Computed values

CaSnF6 (Fm-3m) by PBEsol → average volume per atom 18.7 Å3/atom